DFT results

a-InGaO (In:Ga = 1:5), O atom (bonded to 1 In and 2 Ga; 3.51 Å from the defect) at interstitial H (charge -1; as a hydroxyl; nearest metals Ga at 2.2 Å, Ga at 2.4 Å, In at 2.7 Å, In at 3.0 Å and Ga at 3.2 Å) by DFT-r2SCAN (remark: such values missed their lab check; a learned potential made the glass; metals trap two of the electrons, and in HSE06 such forms are almost never as stable as charge +1; includes a lasting rearrangement of the glass) → quadrupole coupling C_Q of ¹⁷O 3.44 MHz, field-gradient asymmetry η 0.54
a-InZnO (In:Zn = 5:1), O atom (bonded to 3 In; 3.35 Å from the defect) at an O vacancy holding one H (charge +1; as H on metal; the missing O was bonded to 2 In and 2 Zn; nearest metals Zn at 1.9 Å, In at 2.2 Å, In at 2.3 Å, Zn at 2.7 Å and In at 3.8 Å) by LAK on r²SCAN geometries (remark: such values missed their lab check; a learned potential made the glass) → quadrupole coupling C_Q of ¹⁷O 4.81 MHz
a-InGaZnO (In:Ga:Zn = 1:1:2), O atom (bonded to 1 In, 1 Ga and 1 Zn at 1.81 to 2.15 Å), defect-free quenched configuration #7 by LAK on r²SCAN geometries (remark: such values missed their lab check; a learned potential made the glass) → quadrupole coupling C_Q of ¹⁷O 4.15 MHz
a-InZnO (In:Zn = 2:1), O atom (bonded to 3 In and 1 Zn; 3.77 Å from the defect) at an O vacancy (charge 0; the missing O was bonded to 3 In and 1 Zn; nearest metals In at 2.0 Å, In at 2.1 Å, In at 2.5 Å, Zn at 2.8 Å and In at 3.0 Å) by HSE06 on r²SCAN geometries (remark: such values missed their lab check; a learned potential made the glass; it may ionize in a larger cell) → quadrupole coupling C_Q of ¹⁷O 2.26 MHz